Calculated properties

PBEsol run on TiSiGe (C2/m, #12), -1.2% biaxial strain parallel to (001) finished: average volume per atom = 14.6 Å³/atom
r²SCAN run on AlAs (Fm-3m, #225), lattice parameters set to SnAs values finished: calculated band gap = 0.00 eV [experiment: unstrained AlAs (phase not stated): band gap = 2.23 eV (4 K, indirect)]